crystal; case; theory; remark; energy to press the molecule through the layer, relative to the gas [eV]
SiH4 adsorbed on Si-terminated C54-TiSi2(111) precovered with 10.3 Cl per nm²; 1.36 nm² cell; RPBE//rev-vdW-DF2; "the layer has a lower arrangement that the search missed; may include a further rebuilding of the surface; a rough estimate, and no saddle; the path's top lies elsewhere"; 1.44